First-principles data

r²SCAN predicts that LiGaCl3 in Pnma has a vibrational free energy F_vib at T = 50 K of 31 meV/atom, a vibrational free energy F_vib at T = 100 K of 27 meV/atom, a vibrational free energy F_vib at T = 200 K of 6 meV/atom, a vibrational free energy F_vib at T = 298 K of -25 meV/atom, a vibrational free energy F_vib at T = 600 K of -162 meV/atom and a vibrational free energy F_vib at T = 1000 K of -404 meV/atom. r²SCAN gives tetragonal YPd2Ge2 in I4/mmm, No. 139 an electrical resistivity at 300 K of 20.0 micro-ohm cm. r2SCAN+U predicts that VP2O7 in C2/c has a u_rms(V) along a at 298 K of 0.075 Å, an rms displacement of V along the b axis at 298 K of 0.093 Å, a V c-axis RMS displacement at 298 K of 0.074 Å, a u_rms(P) along a at 298 K of 0.076 Å, an rms displacement of P along the b axis at 298 K of 0.087 Å and a P c-axis RMS displacement at 298 K of 0.078 Å. r2SCAN+U gives In2CrVO6 in R3 a mass-specific isochoric heat capacity at 298 K of 0.446 J g⁻¹ K⁻¹. r²SCAN predicts that trigonal BaAlGeH in P3m1, No. 156 has an E_f of -0.64 eV/atom. r²SCAN gives tetragonal YBi2O4Br in P4/mmm, No. 123 (at T = 300 K) a 50% thermal conductivity accumulation frequency of 61 cm⁻¹ and a 90% thermal conductivity accumulation frequency of 279 cm⁻¹. r2SCAN with spin–orbit coupling predicts that holes in cubic holmium hydride oxide (HoHO) in F-43m, No. 216 has a peak relaxation-time-normalized power factor at 300 K of 68 ×10¹⁰ W/(m K² s), a peak relaxation-time-normalized power factor at 600 K of 130 ×10¹⁰ W/(m K² s) and a peak relaxation-time-normalized power factor at 900 K of 160 ×10¹⁰ W/(m K² s). r2SCAN with spin–orbit coupling gives electrons in triclinic C12H12F4O8Zn in P-1, No. 2 a Seebeck coefficient α for a doping density of 1e+18/cm³ at 600 K of -706 μV K⁻¹, a Seebeck coefficient α for a doping density of 1e+19/cm³ at 600 K of -508 μV K⁻¹, a Seebeck coefficient α for a doping density of 1e+20/cm³ at 600 K of -309 μV K⁻¹ and a Seebeck coefficient α for a doping density of 1e+21/cm³ at 600 K of -101 μV K⁻¹. HSE06 predicts that TbAuSn in P63mc has a σaa/τ at zero doping and T = 300 K of 71 ×10¹⁸ per Ω m s, a σaa/τ at zero doping and T = 600 K of 73 ×10¹⁸ per Ω m s, a σaa/τ at zero doping and T = 900 K of 76 ×10¹⁸ per Ω m s, a relaxation-time-normalized electrical conductivity of the undoped crystal parallel to the c axis at 300 K of 24 ×10¹⁸ per Ω m s, a relaxation-time-normalized electrical conductivity of the undoped crystal parallel to the c axis at 600 K of 26 ×10¹⁸ per Ω m s and a relaxation-time-normalized electrical conductivity of the undoped crystal parallel to the c axis at 900 K of 28 ×10¹⁸ per Ω m s. r²SCAN predicts that thiospinel CuIr2S4 in Fd-3m has an average linear CTE at 100 K of 3.7 10⁻⁶/K, an average linear CTE at 200 K of 6.7 10⁻⁶/K, an average linear CTE at 300 K of 7.8 10⁻⁶/K, an average linear CTE at 400 K of 8.3 10⁻⁶/K, an average linear CTE at 500 K of 8.5 10⁻⁶/K and an average linear CTE at 700 K of 8.8 10⁻⁶/K. r2SCAN with spin–orbit coupling predicts that holes in orthorhombic Hg2BeTe3 in Cmc21, No. 36 (remark: The undoped crystal's own electrons and holes change the coefficient by 10 μV/K or more up to 10¹⁸ per cm³ at 900 K, and the second set's often at heavier doping and lower temperature too. Those values hang on the gap, and on giving electrons and holes the same relaxation time. r2SCAN usually makes a gap too narrow. HSE06 gives these bands a gap of 0.93 eV) has a Seebeck coefficient α for a doping density of 1e+18/cm³ at 300 K of 350 μV K⁻¹, a Seebeck coefficient α for a doping density of 1e+19/cm³ at 300 K of 181 μV K⁻¹, a Seebeck coefficient α for a doping density of 1e+20/cm³ at 300 K of 87 μV K⁻¹ and a Seebeck coefficient α for a doping density of 1e+21/cm³ at 300 K of 23 μV K⁻¹. r²SCAN gives Sb3O4F in P21/c a u_rms(F) along a at 298 K of 0.149 Å, an rms displacement of F along the b axis at 298 K of 0.191 Å and a F c-axis RMS displacement at 298 K of 0.154 Å. r²SCAN predicts that K2Na2CeO4 in C2/m has a u_rms(K) along a at 298 K of 0.109 Å, an rms displacement of K along the b axis at 298 K of 0.119 Å, a K c-axis RMS displacement at 298 K of 0.126 Å, a u_rms(Na) along a at 298 K of 0.127 Å, an rms displacement of Na along the b axis at 298 K of 0.102 Å and a Na c-axis RMS displacement at 298 K of 0.111 Å. r²SCAN predicts that CeCuGe in P63/mmc has a pressure shift rate of the highest-frequency vibrational mode of 4.9 cm-1/GPa, a mode gamma of the highest-energy phonon of 1.76, a minimum Grüneisen coefficient of vibrational modes with wavenumbers of at least 50 cm-1 of -2.5 and a volumetric elastic modulus of 78 GPa. r²SCAN gives BaY6Si3B6O24F2 in P3m1 (at 600 K) a median mean free path (MFP) of heat-conducting phonons of 27 nm, a median vg (heat carriers) of 3.6 km s⁻¹ and a median τ of heat-carrying phonons of 7.1 ps. HSE06 with spin–orbit coupling predicts that electrons in orthorhombic vanadium dioxyfluoride (VO2F) in Pnma, No. 62 has a Seebeck coefficient α for a doping density of 1e+18/cm³ at 300 K of -693 μV K⁻¹, a Seebeck coefficient α for a doping density of 1e+19/cm³ at 300 K of -495 μV K⁻¹, a Seebeck coefficient α for a doping density of 1e+20/cm³ at 300 K of -300 μV K⁻¹ and a Seebeck coefficient α for a doping density of 1e+21/cm³ at 300 K of -129 μV K⁻¹. r2SCAN with spin–orbit coupling gives holes in monoclinic HfZrTiNi3PdAs4 in Pm, No. 6 (remark: The undoped crystal's own electrons and holes change the coefficient by 10 μV/K or more up to 10²⁰ per cm³ at 300 K, up to 10²¹ at 600 K and up to 10²¹ at 900 K, and the second set's often at heavier doping and lower temperature too. Those values, of which some even have their sign reversed, hang on the overlap, and on giving electrons and holes the same relaxation time. r2SCAN can close a real gap. HSE06 gives these bands no gap) a Seebeck coefficient α for a doping density of 1e+18/cm³ at 300 K of -6 μV K⁻¹, a Seebeck coefficient α for a doping density of 1e+19/cm³ at 300 K of -5 μV K⁻¹, a Seebeck coefficient α for a doping density of 1e+20/cm³ at 300 K of 4 μV K⁻¹ and a Seebeck coefficient α for a doping density of 1e+21/cm³ at 300 K of 38 μV K⁻¹. HSE06 with spin–orbit coupling gives electrons in orthorhombic InAlS3 in Cmc21, No. 36 a Seebeck coefficient α for a doping density of 1e+18/cm³ at 300 K of -356 μV K⁻¹, a Seebeck coefficient α for a doping density of 1e+19/cm³ at 300 K of -171 μV K⁻¹, a Seebeck coefficient α for a doping density of 1e+20/cm³ at 300 K of -57 μV K⁻¹ and a Seebeck coefficient α for a doping density of 1e+21/cm³ at 300 K of -57 μV K⁻¹. r²SCAN gives diopside (calcium magnesium metasilicate) in C2/c, No. 15 a static relative permittivity of 8.1. Experimentally, it has a static permittivity of 8.02 (diopside, 298 K). HSE06 with spin–orbit coupling predicts that holes in AsTeSe3 in P21/m has a Seebeck coefficient α for a doping density of 1e+18/cm³ at 300 K of 2 μV K⁻¹, a Seebeck coefficient α for a doping density of 1e+19/cm³ at 300 K of 2 μV K⁻¹, a Seebeck coefficient α for a doping density of 1e+20/cm³ at 300 K of 1 μV K⁻¹ and a Seebeck coefficient α for a doping density of 1e+21/cm³ at 300 K of -2 μV K⁻¹. r²SCAN predicts that orthorhombic SrPdZn in Pnma, No. 62 has a pressure shift rate of the highest-frequency vibrational mode of 4.5 cm-1/GPa, a mode gamma of the highest-energy phonon of 1.60, a minimum Grüneisen coefficient of vibrational modes with wavenumbers of at least 50 cm-1 of 0.2 and a volumetric elastic modulus of 58 GPa. r²SCAN predicts that trigonal La6Al2SiS14 in P3, No. 143 has a largest squared electromechanical coupling factor for thickness-shear vibration of 3.5 %, a maximum e31,f of 0.65 C/m² and a maximum thin-film energy harvesting figure of merit of 2.6 GPa. r2SCAN+U and HSE06 predicts that ZnMnWO6 in P42nm (remark: signs depend on the cell's orientation) has a piezoelectric stress coefficient e15 of 0.63 C/m², a piezoelectric stress coefficient e31 of 0.65 C/m² and a piezoelectric stress coefficient e33 of 0.35 C/m². r2SCAN and r2SCAN+rVV10 gives rhombohedral CsNdTe2 in R-3m, No. 166 a highest longitudinal-optic (LO) polar mode frequency of 160 cm⁻¹. r2SCAN with spin–orbit coupling predicts that holes in orthorhombic lead zirconate (PbZrO3) in Amm2, No. 38 has a Seebeck coefficient α for a doping density of 1e+18/cm³ at 600 K of 565 μV K⁻¹, a Seebeck coefficient α for a doping density of 1e+19/cm³ at 600 K of 369 μV K⁻¹, a Seebeck coefficient α for a doping density of 1e+20/cm³ at 600 K of 198 μV K⁻¹ and a Seebeck coefficient α for a doping density of 1e+21/cm³ at 600 K of 127 μV K⁻¹. r²SCAN predicts that rhombohedral strontium stannate (SrSnO3) in R-3c, No. 167 (remark: has imaginary modes; without LO-TO splitting) has a top zone-centre optical mode of 767 cm⁻¹. r2SCAN+U predicts that rhombohedral CaBi2MnO6 in R3, No. 146 has a mean on-site force constant Φii of Ca of 184 N/m, a mean on-site force constant Φii of Bi of 159 N/m, a mean on-site force constant Φii of Mn of 411 N/m and a mean on-site force constant Φii of O of 158 N/m. r²SCAN predicts that zircon-type tantalum borate has an average vibrational frequency of the tantalum atoms of 203 cm⁻¹, an average vibrational frequency of the boron atoms of 811 cm⁻¹ and an average vibrational frequency of the oxygen atoms of 564 cm⁻¹. r2SCAN+rVV10 and r2SCAN gives monoclinic K2C6O4Br2·2H2O in P21/c, No. 14 a strongest infrared line wavenumber of 3351 cm⁻¹, an intensity of the strongest infrared line of 4484 km/mol, a total IR intensity of 13242 km/mol and a highest longitudinal-optic (LO) polar mode frequency of 3685 cm⁻¹. r2SCAN+rVV10 predicts that orthorhombic palladium disulfide in Pbca, No. 61 has a u_rms(Pd) along a at 298 K of 0.072 Å, an rms displacement of Pd along the b axis at 298 K of 0.072 Å, a Pd c-axis RMS displacement at 298 K of 0.146 Å, a u_rms(S) along a at 298 K of 0.082 Å, an rms displacement of S along the b axis at 298 K of 0.080 Å and a S c-axis RMS displacement at 298 K of 0.134 Å. r²SCAN predicts that rhombohedral Sc3IrO6 in R-3, No. 148 has an energy above hull (E_hull) of 74 meV/atom, a cohesive energy Ec of 6.66 eV/atom, a mass per unit volume of 5.99 g/cm^3 and a formation energy with SOC of -3.039 eV/atom. r2SCAN with spin–orbit coupling gives rhombohedral Te2Se in R3m, No. 160 (remark: The undoped crystal's own electrons and holes change the coefficient by 10 μV/K or more up to 10¹⁹ per cm³ at 600 K and up to 10²⁰ at 900 K, and the second set's often at heavier doping and lower temperature too. Those values, of which some even have their sign reversed, hang on the gap, and on giving electrons and holes the same relaxation time. r2SCAN usually makes a gap too narrow. HSE06 gives these bands a gap of 0.41 eV) an intrinsic Seebeck coefficient at 300 K with DOS scattering of -521 μV K⁻¹, an intrinsic Seebeck coefficient at 600 K with DOS scattering of -255 μV K⁻¹ and an intrinsic Seebeck coefficient at 900 K with DOS scattering of -170 μV K⁻¹.